Simulation summary

With HSE06, we obtain for Ni on Hf's site in monoclinic HfO2 in P21/c (net spin 1 μB at charge -1 and 2 μB at charge -2) (remark: the spin is unsure; such energies were too low in their lab check) a vertical transition energy for radiative electron capture, initial charge state -1 of 3.00 eV and a vertical photoionization energy for electron emission from charge state -2 of 5.32 eV.